Q: What does r²SCAN give for Cl at the Σ3 (112)[1-10] symmetric tilt grain boundary in fcc Cu (substituting for Cu 3.2 Å from the boundary plane, one solute atom per 0.63 nm²) (remark: this method missed its lab check)?
A: The segregation energy relative to a substitutional site in bulk Cu (negative = favorable segregation) is -0.41 eV.